First-principles data

When a sheet of BN (Fmm2) (2 layers) is calculated with rev-vdW-DF2, the conduction band minimum below the vacuum level is 1.83 eV. As measured, BN (cubic, F-43m) has an electron affinity of -0.3 eV.

We ran r2SCAN+D3(BJ) on a (010)-oriented surface of GaInAs2 (No. 8) (4.1 Å thick) and found that its conduction band minimum below the vacuum level is 3.54 eV.

When a (11-20)-oriented surface of MgGeN2 (No. 156) (11.2 Å thick) is calculated with DFT-PBEsol, the conduction band minimum below the vacuum level is 4.12 eV.

We ran RPBE+D3 on a 2D form of Sb2Te3 (No. 166) (1L) and found that its conduction band minimum below the vacuum level is 4.01 eV.